cubic double perovskite AlNbO6Sr2, Na on the Sr site (Na_Sr) / the study of a defect (r²SCAN, against HSE06's band edges, with one trapped carrier's self-interaction removed) / formation energy of the defect with the Fermi level at mid-gap, under growth conditions that favour it -0.09 eV
Al4Sb2Te2Se (Cc) / r²SCAN+rVV10 / volume 30 Å³/atom
monoclinic CeO3Tl2 (C2/m) / r2SCAN / crystallographic density Dx 8.85 g/cm^3 / E_compound − E_competing phases 144 meV/atom / energy of cohesion 4.82 eV atom⁻¹
triclinic ordered CuGaAl2Te0.5S4.5 (P1) / DD-r²SCANH with spin-orbit coupling / calculated bandgap energy 3.0 eV